- CsIF6 (cesium hexafluoroiodate(V)) [R-3], (11-20) facet, t_film = 4.1 Å: HISS computed Eg (direct) 5.598 eV
- CuZnBi [F-43m], Bi-site Te, 12.5% Te substitution: r²SCAN lattice constant a 6.221 angstrom, mean dopant-site bond length (CN = 4) 2.639 angstrom, relative change in volume per atom -0.202 %
- Mg2Cd2HgSSe4 [Pm]: r²SCAN average electron effective mass 0.12 m_e
- Ta3Nb3Ga2N2 [Cm]: r2SCAN-L computed bandgap 0.00 eV
- Rb3CoH6 [Fm-3m], neutral Co vacancy, 40-atom supercell: HSE computed max. energy gap near EF 3.884 eV, computed HOMO-LUMO gap 0.000 eV
- Sc3Ru2Ni [P4/mmm], Zn substituting for Ni, 1 in 4: HSE (remark: doubtful: it includes the strain energy of another functional's geometry) energy of substitution 0.39 eV
- Y5Rh2Pd [Fmmm], neutral Rh-on-Y antisite (9-fold site), 32-atom cell, from the pure elements: SevenNet-l3i5 (machine-learned potential) energy of formation 0.18 eV
- Ti4MoWSe2Te10 [Cm]: r²SCAN (remark: doubtful: it includes the strain energy of another functional's geometry) ΔH_mix relative to Ti2MoSeTe5 (Cm) and Ti2WSeTe5 (Cm) -0.285 meV/atom
- YPdAs [Pnma], (100) facet, t_film = 10.4 Å: HSE CBM depth below vacuum 2.27 eV
- Sr3Ca4 [I4/mmm]: PET-MAD-S 1.6 (machine-learned potential) (remark: doubtful: it relaxed to a cell whose proportions differ from the given one's by over 8%; without LO-TO splitting) ω_max(Γ) 147 cm⁻¹
- hexagonal FeNiGe: PET-OMat-S (machine-learned potential) (remark: not the ground state) formation enthalpy -0.15 eV atom⁻¹
- C14 Laves phase NbCo2, Nb-site Hf, substitution level 1/12: r²SCAN energy of substitution -0.39 eV
- La4In2O [I4/mmm], neutral La vacancy (next to 2 O), 35-atom cell: r²SCAN mean outward relaxation of the nearest neighbours around the defect 0.192 angstrom, maximum host-atom displacement Δr_max 0.373 angstrom
- Fe3PtNi2 [P4/mmm], (110) facet, t_film = 5.5 Å: r²SCAN mean NN distance 2.472 angstrom, slab thickness d between the centres of the outermost atoms 4.002 angstrom, shortest interatomic contact 2.360 angstrom
- CrPtNi3 [C2/m], (100) facet, t_film = 12.7 Å: GGA-PBEsol DOS within ~0.2 eV of EF 1.520 states/eV per atom
- SiO2 (silicon dioxide) [P-1], Si-site Mg (site 2 of 2), substitution level 1/12: LAK total spin moment per cell 2 μ_B, largest local spin magnetic moment μ_spin 0.461 μ_B
- Ca2CrN3 [P-1], (100) facet, t_film = 9.4 Å: TASK computed bandgap 0.97 eV
- Sc4As3Se [Pm-3m], Se-site Cl, substitution level 1/4: r²SCAN DOS within ~0.4 eV of EF 0.271 states/eV per atom
- Mg2Rh3In [P4/mmm]: PET-MAD-S 1.6 (machine-learned potential) formation enthalpy -0.53 eV atom⁻¹
- Sc3Pd2In3 [P-62m]: HSE DOS within ~0.2 eV of EF 0.465 states/eV per atom
- CV2 [Pbcn], (001) facet, t_film = 10.0 Å: HSE work function φ 3.26 eV
- MnPtGe [P-6m2], (11-20) surface, 10.6 Å film: GGA-PBEsol mean NN distance 2.538 angstrom, slab thickness d between the centres of the outermost atoms 9.015 angstrom, shortest interatomic contact 2.446 angstrom
- CdHg2S2Se [Cmc21], (010) surface, 3.6 Å film: r²SCAN ionisation energy 5.64 eV
- CdHgSeTe [R3m], (11-20) facet, t_film = 4.5 Å: r²SCAN mean NN distance 2.637 angstrom, slab thickness d between the centres of the outermost atoms 2.962 angstrom, shortest interatomic contact 2.587 angstrom
- TiMo3S5Se3 [Cm], Se-site As (site 2 of 3), substitution level 1/6: r2SCAN+rVV10 DOS within ~0.4 eV of EF 0.472 states/eV per atom
- MgMnBi2S4Cl2 [C2/m]: HSE (remark: not the ground state) computed bandgap 2.39 eV
- YMnB4 [Pbam], Mn-site Ni, substitution level 1/8: HSE (remark: doubtful: the cells may be in different spin or electronic states, so their differences needn't come from the stated change) DOS within ~0.4 eV of EF 0.122 states/eV per atom, spin polarization near the Fermi level 44.66 %, total spin moment per cell 10.8 μ_B, largest local spin magnetic moment μ_spin 2.861 μ_B
- SrScHfPt2 [I-4m2]: GGA-PBEsol formation enthalpy -0.87 eV atom⁻¹
- Ra2TlTaO6 [Fm-3m], (110) surface, 9.0 Å film: GGA-PBEsol (remark: doubtful: the cell isn't fully relaxed) ionisation energy 5.55 eV
- Cs2SnBr4I2 [I4/mmm], (100) facet, t_film = 11.9 Å: vdW-DF3-opt1 ionisation energy 6.37 eV
- monoclinic Cu2SiS3 [Cc], Si-site Fe, substitution level 1/6: SOGGA (remark: doubtful: it includes the strain energy of another functional's geometry) energy of substitution 1.12 eV
- NaLiBe2As2 [P-3m1], (11-20) facet, t_film = 5.7 Å: sX-LDA (remark: doubtful: it includes the strain energy of another functional's geometry) specific surface energy 0.92 J m⁻²